First-principles data

- trigonal lutetium(III) hydride, neutral H vacancy (next to 9 H and 3 Lu), in the hydrogen-rich limit, using a cell of 24 atoms: SevenNet-l3i5 (machine-learned potential) (remark: doubtful) defect formation energy 0.75 eV